{"formula": "MgSn2F6", "sg": "P21/c", "case": "metal: Mg", "xc": "r²SCAN", "cathodic limit vs. Mg [V]": 2.15, "gravimetric magnesium storage capacity in the initial reduction step [mAh/g]": 285, "oxidative decomposition voltage relative to magnesium metal [V]": 2.40, "first-step Mg extraction capacity [mAh/g]": 64}
{"formula": "Ba2MgMoO6", "sg": "Fm-3m", "case": "metal: Mg, start: crystal", "xc": "PBE", "cathodic limit vs. Mg [V]": 0.87, "gravimetric magnesium storage capacity in the initial reduction step [mAh/g]": 328, "oxidative decomposition voltage relative to magnesium metal [V]": 2.59, "first-step Mg extraction capacity [mAh/g]": 109, "voltage window width ΔV (vs. Mg) [V]": 1.71}
{"formula": "Mg3WN4", "sg": "Cmcm", "case": "metal: Mg, start: crystal", "xc": "r²SCAN", "remark": "the crystal is unstable", "cathodic limit vs. Mg [V]": 0.29, "oxidative decomposition voltage relative to magnesium metal [V]": 1.01}